Calculated properties

TiCo2Be (Fm-3m) by PBE (remark: doubtful) -> density of states within about 0.2 eV of the Fermi level 0.162 states/eV per atom
ZrHfSiGe (Pmm2) by PBEsol -> density of states within about 0.2 eV of the Fermi level 0.406 states/eV per atom
intermetallic FeCo₂Ni (P4/mmm), using the FePt₂Ni cell parameters by PBEsol -> density of states within about 0.2 eV of the Fermi level 1.168 states/eV per atom, mean Fermi velocity 2.864 10⁵ m/s, spin polarisation near the Fermi level -72.26 %, largest spin moment on one atom 2.867 μB
titanium tin niobium sulfide TiSnNbS₆ (P3m1), uniaxial strain ε = -2% along [11-20] by PBE+D3(BJ) -> density of states within about 0.2 eV of the Fermi level 0.286 states/eV per atom, energy relative to the unstrained cell 3.716 meV/atom, uniaxial stress, positive in tension -2.928 GPa
Ti2IrPtSi4 (Pm) by r²SCAN+D3(BJ)-ATM -> density of states within about 0.2 eV of the Fermi level 0.404 states/eV per atom
GePb3C6 (Cm) by RPBE -> density of states within about 0.2 eV of the Fermi level 0.281 states/eV per atom
B1 ZrN by PBE -> density of states within about 0.2 eV of the Fermi level 0.337 states/eV per atom, mean Fermi velocity 10.11 10⁵ m/s
Hf₂TiCN₂ (Imm2), (001) biaxial strain, ε = +2.25% by LDA -> density of states within about 0.2 eV of the Fermi level 0.330 states/eV per atom
tin germanide Sn₅Ge₃ (Cm), uniaxial strain ε = +1% along [010] by rSCAN -> density of states within about 0.2 eV of the Fermi level 0.052 states/eV per atom
calcium manganese iridium phosphide CaMnIrP₂ (I-4m2) by AM05 -> density of states within about 0.2 eV of the Fermi level 0.461 states/eV per atom
hexagonal Pd₂Si by r2SCAN -> density of states within about 0.2 eV of the Fermi level 0.220 states/eV per atom
Nb2AlC MAX phase (P63/mmc), -1% biaxial strain in the (11-20) plane by PBE -> density of states within about 0.2 eV of the Fermi level 0.400 states/eV per atom, energy relative to the unstrained cell 3.077 meV/atom, mean in-plane stress, positive in tension -3.469 GPa
nickel cobalt silicide NiCo₂Si₆ (Immm) by PBEsol -> density of states within about 0.2 eV of the Fermi level 0.212 states/eV per atom
AgGaSeTe (Cm), -1.6% uniaxial strain along [001] by LDA -> density of states within about 0.2 eV of the Fermi level 0.412 states/eV per atom, mean Fermi velocity 6.868 10⁵ m/s, energy relative to the unstrained cell 0.835 meV/atom, uniaxial stress, positive in tension -0.665 GPa
titanium platinum nickel silicide TiPtNi₂Si₄ (Pm), at 10 GPa by revPBE -> density of states within about 0.2 eV of the Fermi level 0.562 states/eV per atom
gamma-TiFeH₂ (Cmmm), optimized from a Cmmm geometry by r2SCAN -> density of states within about 0.2 eV of the Fermi level 0.561 states/eV per atom, spin polarisation near the Fermi level -15.64 %, largest spin moment on one atom 2.010 μB
LuPd3 (Pm-3m) by LDA (remark: doubtful) -> density of states within about 0.2 eV of the Fermi level 0.597 states/eV per atom
Ni₆GeSi (P4/mmm), uniaxial strain ε = +2% along [001] by r2SCAN (remark: doubtful) -> density of states within about 0.2 eV of the Fermi level 0.495 states/eV per atom
Pt₃PdGeSi₃ (Pm), uniaxial strain ε = -1.2% along [010] by PBE -> density of states within about 0.2 eV of the Fermi level 0.241 states/eV per atom
GaPNSb (P3m1) by PBEsol -> density of states within about 0.2 eV of the Fermi level 0.270 states/eV per atom, mean Fermi velocity 11.44 10⁵ m/s
RuNiAl4 (R-3m), +3% biaxial strain in the (10-10) plane by AM05 -> density of states within about 0.2 eV of the Fermi level 0.542 states/eV per atom
CoNiSi (P3m1) by PBEsol -> density of states within about 0.2 eV of the Fermi level 0.720 states/eV per atom
strontium cobalt phosphide SrCo₂P₂ (I4/mmm) by PBEsol -> density of states within about 0.2 eV of the Fermi level 0.747 states/eV per atom, spin polarisation near the Fermi level 29.35 %, largest spin moment on one atom 0.313 μB
HfZrSe₂Te₂ (P2/m), uniaxial strain ε = +1.2% along [001] by r²SCAN+D3(BJ) -> density of states within about 0.2 eV of the Fermi level 0.082 states/eV per atom, energy relative to the unstrained cell 1.137 meV/atom, uniaxial stress, positive in tension 1.078 GPa